[r2SCAN] orthorhombic La3Al2 (Immm, No. 71): volume = 29 Å3/atom
[r2SCAN+rVV10] tetragonal Rb2Bi2O5 (P4/mmm, No. 123): mass density = 6.87 g/cm³, decomposition energy ΔEd (compound minus competing phases) = 57 meV per atom, cohesive energy = 3.68 eV per atom, Fermi-level density of states = 0.12 per eV per atom